Simulation summary

dissociation of gaseous TiCl into Ti and Cl atoms by ωB97M-V//ωB97X-D3(BJ) (remark: not checked against measurements; a ground state's spin is unsure) → bond dissociation energy at 0 K 4.33 eV
removal of one chlorine atom from an isolated LaCl3(AsH3) molecule to leave LaCl2(AsH3) by r2SCAN-D4//ωB97X-D3(BJ) (remark: not checked against measurements) → bond dissociation energy at 0 K 5.41 eV